First-principles data

Calculations on the (10-10) surface of KBiS2 [R-3m] (7.2 Å film) with GGA-PBE yield an E_surf of 0.46 J m-2.

Calculations on a neutral v_{Si} center in Ti2SiGe [Pmmm] (32-atom supercell, referenced to the pure elements) with PET-OMat-S (machine-learned potential) yield a ΔEf of 1.78 eV.

Calculations on the (001) facet of C54 TiSi2 [Fddd] (6.3 Å thin film) with GGA-PBEsol (remark: doubtful: it includes the strain energy of another functional's geometry) yield an E_surf of 2.13 J m-2.

With GGA-PBEsol, we obtain for Li2AgNaH8N4 [C2] a density ρ of 2.256 g/cm^3, an average nearest-neighbour interatomic distance of 1.308 Å, an a-axis length of 7.751 Å, a b-axis lattice constant of 10.18 Å, a unit cell dimension c of 5.370 Å and a lattice parameter β (conventional cell) of 133.5 °.

With r²SCAN, we obtain for cubic Laves phase Zn2Mg a DOS within ~0.4 eV of EF of 0.248 states/eV per atom.

With GGA-PBE, we obtain for NbVC2 [P4/mmm] an E_form of -0.49 eV per atom.

Calculations on the (11-20) facet of AlNaSSe [R3m] (9.0 Å thin film) with DFT-LDA yield an average nearest-neighbour interatomic distance of 2.433 Å, an extent of the slab's atomic coordinates along the surface normal of 7.753 Å and a shortest interatomic distance d_min of 2.246 Å.

Calculations on wurtzite SiGe with GGA-PBEsol yield a mean atomic volume of 21.4 A^3/atom.

With PBE0@PBE, we obtain for a two-dimensional structure of Ge2SSe a conduction band minimum below the vacuum level of 2.71 eV.

With rVV10, we obtain for Cl substituting for S (site 3 of 3) in Mo4S3Te5 [Cm] (1 in 6) an energy of substitution of 0.76 eV.

Calculations on cubic perovskite NbSrO3 [Pm-3m] with DFT-LDA yield a Poisson's ratio (Hill) of 0.301, a longitudinal sound speed in the polycrystalline material of 7.513 km s⁻¹, a transverse sound velocity vt of the polycrystalline aggregate of 4.007 km s⁻¹ and a θD from the mean sound velocity of 571.5 K.

With GGA-PBE, we obtain for the (11-20) facet of hexagonal ZnS (3.8 Å thin film) a conduction band minimum below the vacuum level of 2.88 eV. When ZnS (cubic, F-43m) is measured, the electron affinity is 3.9 eV (298 K).

Calculations on a P_{O} center (5-fold site) in ZrGeO4 [F222] (+1.5% biaxial strain in the (110) plane (indexed on the ordered cell), 5% P doping) with GGA-PBE yield a calculated largest gap near EF of 0.998 eV and a calculated gap between the highest occupied and lowest unoccupied levels of 0.551 eV.

Calculations on a two-dimensional structure of NbS2 with r2SCAN+SOC yield a vacuum work function of 6.21 eV.

Calculations on the (10-10) facet of B6N3As2P [P31m] (8.9 Å thin film) with GGA-PBEsol yield a conduction band minimum below the vacuum level of 4.24 eV.

Calculations on the (10-10) facet of WZ InP (7.2 Å thin film) with GGA-PBE yield a conduction band minimum below the vacuum level of 4.18 eV. Experimentally, InP (F-43m) has an electron affinity of 4.38 eV (p-type).